Simulation summary

HSE06 on r2SCAN geometries run on amorphous In-Zn oxide (In:Zn = 1:1), In atom (neighbours O at 2.09, 2.14, 2.14, 2.14 and 2.25 Å; nearest metal In at 2.92 Å; 4.5 Å from the defect) at an O vacancy (charge +1; the missing O was bonded to 3 In; nearest metals In at 1.9 Å, In at 2.1 Å, In at 2.7 Å, Zn at 3.0 Å and Zn at 3.3 Å) (remark: a learned potential made the glass; this form is never the stable one in HSE06) finished: l = 0 component of the spin population in the atom's PAW augmentation sphere = -0.001 electrons, α minus β p-electron population in the atom's PAW sphere = 0.000 electrons, d-projected spin population within the atomic PAW sphere = 0.000 electrons
r²SCAN run on amorphous In-Ga-Zn oxide (In:Ga:Zn = 1:3:2), Ga atom (neighbours O at 1.83, 1.87 and 1.87 Å; nearest metal Ga at 2.88 Å; 1.87 Å from the defect) with the most spin in its sphere at an O vacancy holding one H (charge 0; as H on metal; the missing O was bonded to 1 In and 2 Ga; nearest metals Ga at 1.6 Å, Ga at 1.9 Å, In at 2.5 Å, Zn at 3.3 Å and In at 3.5 Å) (remark: a learned potential made the glass; it may ionize in a larger cell; this form is never the stable one in HSE06) finished: l = 0 component of the spin population in the atom's PAW augmentation sphere = 0.126 electrons, α minus β p-electron population in the atom's PAW sphere = 0.108 electrons, d-projected spin population within the atomic PAW sphere = 0.004 electrons
LAK on r2SCAN geometries run on amorphous Ga-Zn oxide (Ga:Zn = 1:1), Ga atom (neighbours O at 1.83, 1.83 and 1.86 Å; nearest metal Ga at 2.83 Å; 4.89 Å from the defect) with the most spin in its sphere at an O vacancy holding one H (charge 0; as H on metal; the missing O was bonded to 2 Ga and 1 Zn; nearest metals Zn at 1.9 Å, Ga at 1.9 Å, Ga at 2.3 Å, Zn at 3.3 Å and Ga at 3.3 Å) (remark: a learned potential made the glass; this form is never the stable one in HSE06) finished: l = 0 component of the spin population in the atom's PAW augmentation sphere = 0.055 electrons, α minus β p-electron population in the atom's PAW sphere = 0.091 electrons, d-projected spin population within the atomic PAW sphere = 0.012 electrons
r²SCAN run on amorphous InGaZnO4 of low density (4.75 g/cm³), O atom (neighbours Ga at 1.87 Å (which has 4 O), In at 2.11 Å (4 O), In at 2.13 Å (5 O); 3.18 Å from the defect) at an O vacancy (charge +1; the missing O was bonded to 3 In and 1 Ga; nearest metals In at 2.0 Å, In at 2.3 Å, In at 2.5 Å, Ga at 2.7 Å and Zn at 3.5 Å) (remark: a learned potential made the glass; this form is never the stable one in HSE06) finished: l = 0 component of the spin population in the atom's PAW augmentation sphere = 0.004 electrons, α minus β p-electron population in the atom's PAW sphere = 0.064 electrons
r²SCAN run on a-In-Ga-O (cation ratio In:Ga = 1:2), Ga atom (neighbours O at 1.83, 1.90, 2.01, 2.03 and 2.07 Å; nearest metal Ga at 2.98 Å; 2.09 Å from the defect) at an O vacancy (charge +1; the missing O was bonded to 1 In and 3 Ga; nearest metals Ga at 2.1 Å, In at 2.1 Å, Ga at 2.2 Å, Ga at 2.4 Å and Ga at 3.2 Å) (remark: a learned potential made the glass; it may ionize in a larger cell; this form is never the stable one in HSE06) finished: l = 0 component of the spin population in the atom's PAW augmentation sphere = 0.008 electrons, α minus β p-electron population in the atom's PAW sphere = 0.006 electrons, d-projected spin population within the atomic PAW sphere = 0.001 electrons
HSE06 on r2SCAN geometries run on amorphous Ga2O3 (a-Ga2O3), Ga atom (neighbours O at 1.91, 1.92, 1.94, 2.04 and 2.10 Å; nearest metal Ga at 2.98 Å; 4.47 Å from the defect) at an O vacancy (charge +1; the missing O was bonded to 3 Ga; nearest metals Ga at 1.7 Å, Ga at 2.0 Å, Ga at 2.8 Å, Ga at 3.1 Å and Ga at 3.4 Å) (remark: a learned potential made the glass; it may ionize in a larger cell; this form is never the stable one in HSE06) finished: l = 0 component of the spin population in the atom's PAW augmentation sphere = 0.024 electrons, α minus β p-electron population in the atom's PAW sphere = 0.015 electrons, d-projected spin population within the atomic PAW sphere = 0.002 electrons
r²SCAN run on a-In-Ga-O (cation ratio In:Ga = 1:5), O atom (neighbours Ga at 1.83 Å (which has 3 O), Ga at 1.91 Å (5 O), Ga at 1.93 Å (5 O); 2.63 Å from the defect) at an O vacancy (charge +1; the missing O was bonded to 4 Ga; nearest metals Ga at 1.9 Å, Ga at 2.2 Å, Ga at 2.3 Å, Ga at 2.4 Å and Ga at 3.5 Å) (remark: a learned potential made the glass; it may ionize in a larger cell; this form is never the stable one in HSE06) finished: l = 0 component of the spin population in the atom's PAW augmentation sphere = 0.008 electrons, α minus β p-electron population in the atom's PAW sphere = 0.045 electrons
r²SCAN run on a-Ga-Zn-O (cation ratio Ga:Zn = 1:5), O atom (neighbours Ga at 1.82 Å (which has 4 O), Ga at 1.89 Å (3 O), Zn at 2.22 Å (4 O), Zn at 2.35 Å (4 O); 3.77 Å from the defect) at an O vacancy holding one H (charge 0; as H on metal; the missing O was bonded to 2 Ga and 1 Zn; nearest metals Ga at 1.9 Å, Ga at 2.0 Å, Ga at 2.5 Å, Zn at 2.5 Å and Zn at 3.1 Å) (remark: a learned potential made the glass; this form is never the stable one in HSE06) finished: l = 0 component of the spin population in the atom's PAW augmentation sphere = 0.002 electrons, α minus β p-electron population in the atom's PAW sphere = 0.061 electrons